We ran DFT (PBEsol) on rock-salt SrO(110) (5.4 Å thick layer) and found that its ionization energy is 2.85 eV.

We ran DFT-LDA on tetragonal MgHf₂N₃I(110) [No. 123] (4.5 Å thick layer) and found that its ionization energy is 4.82 eV.

When the (11-20) surface of Ga3AlN4 [P3m1] (4.8 Å film) is calculated with DFT (PBEsol), the ionization energy is 5.48 eV.

We ran DFT (PBEsol) on the (11-20) surface of In2PBi [R3m] (8.8 Å film) and found that its ionization energy is 4.55 eV.

When a neutral S vacancy (next to 2 Bi and 4 Sb) in a sheet of BiSbSTe2 (20-atom cell) is calculated with optB86b-vdW, the ionization energy is 4.49 eV.

When trigonal ordered Cd₀.₅Zn₀.₅S(11-20) [No. 156] (4.0 Å thick layer) is calculated with HSE06@PBE, the ionization energy is 7.06 eV.

We ran DFT (PBEsol) on the (110) surface of Ga2SbBi [I-42d] (8.9 Å film) and found that its ionization energy is 4.32 eV.

We ran LAK on a 2D sheet of tetragonal PtZnO₂ [No. 129] (1 ML) and found that its ionization energy is 5.86 eV.

We ran PW91 on scrutinyite-type SnO₂(100) (9.6 Å thick layer) and found that its ionization energy is 7.80 eV. Experimentally, SnO2 (P42/mnm) has an ionisation energy of 7.9 eV.

We ran r2SCAN meta-GGA on the (010) surface of Ga2AlN3 [Imm2] (4.8 Å film) and found that its ionization energy is 5.60 eV.

When monoclinic Mg₂Cd₂HgTeSe₄(100) [No. 5] (14.5 Å thick layer) is calculated with DFT (PBEsol) (remark: doubtful: the cells may differ in a second way, such as a distortion that only some of them made, so their differences needn't come from the stated change), the ionization energy is 5.57 eV.

When monoclinic NbVO₅(010) [No. 8] (3.7 Å thick layer) is calculated with DFT-LDA, the ionization energy is 7.20 eV.

We ran DFT (PBE) on orthorhombic Ga₃PAs₂(100) [No. 44] (7.9 Å thick layer) and found that its ionization energy is 5.01 eV.

We ran optB86b-vdW on a sheet of 1T-HfS2 [P-3m1] (1 layer) and found that its ionization energy is 6.51 eV.

We ran DFT (PBEsol) on beta-Si₃N₄(0001) [No. 176] (7.3 Å thick layer) and found that its ionization energy is 5.73 eV.

When rhombohedral Ga₂NAs(11-20) [No. 160] (3.6 Å thick layer) is calculated with DFT (PBEsol), the ionization energy is 5.48 eV.